Compound & Case & Theory & H-F distance (bond that the reaction forms) [Å] & H-F Mayer bond order (bond that the reaction forms) \\
\hline
product complex for the gas-phase silylation reaction WOF4 + SiHCl3 → WO(SiCl3)F3 + HF & S = 0 & ωB97X-D3(BJ) & 0.96 & 0.85 \\